At the DFT-PBEsol level, the (1 1 0) face of pyrite-type zinc diselenide [Pa-3, cubic] (film 4.4 angstroms in thickness) shows an E_surf of 0.4 J/m^2. At the DFT-PBE level, a sheet of Ga3SbTe6 (remark: doubtful) shows a valence band maximum below the vacuum level of 4.9 eV.